{"formula": "cubic ZnPtHfMg", "sg": "F-43m, cubic", "case": "(100) surface plane", "xc": "DFT-r2SCAN", "E_surf [J/m^2]": 1.17}
{"formula": "orthorhombic BiSbO4", "sg": "Pnna, orthorhombic", "case": "(010) surface plane", "xc": "DFT-r2SCAN", "remark": "may be polar", "E_surf [J/m^2]": 1.64}
{"formula": "tetragonal Sn2ZnMgAs4", "sg": "I-4, tetragonal", "case": "(103) surface plane", "xc": "r²SCAN+rVV10", "E_surf [J/m^2]": 0.85}
{"formula": "Cd3ZnBe2S6", "sg": "I-42d", "case": "(110) surface", "xc": "r²SCAN+rVV10", "E_surf [J/m^2]": 0.66}
{"formula": "monoclinic HgCu2SiTe2S2", "sg": "C2, monoclinic", "case": "(100) surface plane", "xc": "DFT-r2SCAN", "remark": "may be polar", "E_surf [J/m^2]": 0.81}
{"formula": "Ca2NBr", "sg": "R-3m", "case": "(10-17) surface", "xc": "DFT-r2SCAN", "E_surf [J/m^2]": 0.56}
{"formula": "trigonal CuNiAs2", "sg": "P-3m1, trigonal", "case": "(01-12) surface plane, spin polarisation off", "xc": "DFT-r2SCAN", "E_surf [J/m^2]": 0.85}
{"formula": "monoclinic V2Tl3KSb2O12", "sg": "Pm, monoclinic", "case": "(010) surface plane", "xc": "r²SCAN+rVV10", "E_surf [J/m^2]": 0.89}